Calculated properties

## MgHgZn$_{4}$S$_{6}$ (No. 156), neutral Mg$_{\mathrm{Zn}}$ center (site 4 of 4), 36-atom supercell
revPBE0 results
calculated widest band gap in the vicinity of the Fermi level: 2.932 eV
calculated ε(lowest unoccupied) − ε(highest occupied): 2.932 eV

## MgPbSSe (No. 187), P$_{\mathrm{S}}$ center (next to 6 Mg), substitution level 1/8
r²SCAN results
unit-cell parameter a: 3.972 angstrom
cell parameter along the c axis: 13.85 angstrom
average nearest-neighbor distance at the 6-coordinate dopant site: 2.751 angstrom
relative variation of the volume per atom: 0.387 %